Within r2SCAN+rVV10, Ba₃GaS₄Cl (space group Pnma, no. 62) is found to have a rms displacement along one axis at 0 K (Ba) of 0.042 Å, a rms displacement along one axis at 0 K (Ga) of 0.042 Å, a rms displacement along one axis at 0 K (S) of 0.058 Å and a rms displacement along one axis at 0 K (Cl) of 0.064 Å.
Within r2SCAN+rVV10, C₉H₁₄AgN₅S₃ (space group P6₃/m, no. 176) is found to have a rms displacement along one axis at 0 K (Ag) of 0.060 Å, a rms displacement along one axis at 0 K (C) of 0.069 Å, a rms displacement along one axis at 0 K (N) of 0.074 Å, a rms displacement along one axis at 0 K (H) of 0.136 Å and a rms displacement along one axis at 0 K (S) of 0.068 Å.
K3VBr6 (space group R-3c) was studied in r2SCAN+U+rVV10, where its rms displacement along one axis at 0 K (K) equals 0.069 Å, its rms displacement along one axis at 0 K (V) equals 0.047 Å and its rms displacement along one axis at 0 K (Br) equals 0.054 Å.
URuGa (space group P6̄2m, no. 189) was studied in r²SCAN, where its rms displacement along one axis at 0 K (U) equals 0.031 Å, its rms displacement along one axis at 0 K (Ru) equals 0.043 Å and its rms displacement along one axis at 0 K (Ga) equals 0.041 Å.
Within r2SCAN+rVV10, CuCd₂GaTe₄ (space group I4̄2m, no. 121) is found to have a rms displacement along one axis at 0 K (Cu) of 0.054 Å, a rms displacement along one axis at 0 K (Cd) of 0.047 Å, a rms displacement along one axis at 0 K (Ga) of 0.047 Å and a rms displacement along one axis at 0 K (Te) of 0.041 Å.
Within r²SCAN, Ba3TiSn2O9 (space group P-3m1) is found to have a rms displacement along one axis at 0 K (Ba) of 0.034 Å, a rms displacement along one axis at 0 K (Ti) of 0.038 Å, a rms displacement along one axis at 0 K (Sn) of 0.028 Å and a rms displacement along one axis at 0 K (O) of 0.058 Å.
Within r²SCAN, Sm₂SnS₅ (space group Pbam, no. 55) is found to have a rms displacement along one axis at 0 K (Sm) of 0.035 Å, a rms displacement along one axis at 0 K (Sn) of 0.036 Å and a rms displacement along one axis at 0 K (S) of 0.050 Å.
Within r²SCAN, Mn3Fe3Si2 (space group R3m) is found to have a rms displacement along one axis at 0 K (Mn) of 0.041 Å, a rms displacement along one axis at 0 K (Fe) of 0.041 Å and a rms displacement along one axis at 0 K (Si) of 0.050 Å.
Within r2SCAN+U, InCrO₄ (space group Cmcm, no. 63) is found to have a rms displacement along one axis at 0 K (In) of 0.036 Å, a rms displacement along one axis at 0 K (Cr) of 0.039 Å and a rms displacement along one axis at 0 K (O) of 0.059 Å.
Ni₂GaSe₂S (space group Cc, no. 9) was studied in r²SCAN, where its rms displacement along one axis at 0 K (Ni) equals 0.049 Å, its rms displacement along one axis at 0 K (Ga) equals 0.044 Å, its rms displacement along one axis at 0 K (Se) equals 0.041 Å and its rms displacement along one axis at 0 K (S) equals 0.050 Å.
Within r²SCAN, HgAs₂O₆ (space group P3̄1m, no. 162) is found to have a rms displacement along one axis at 0 K (Hg) of 0.034 Å, a rms displacement along one axis at 0 K (As) of 0.033 Å and a rms displacement along one axis at 0 K (O) of 0.053 Å.
LuMoO₄Cl (space group P1̄, no. 2) was studied in r²SCAN, where its rms displacement along one axis at 0 K (Lu) equals 0.032 Å, its rms displacement along one axis at 0 K (Mo) equals 0.034 Å, its rms displacement along one axis at 0 K (O) equals 0.064 Å and its rms displacement along one axis at 0 K (Cl) equals 0.059 Å.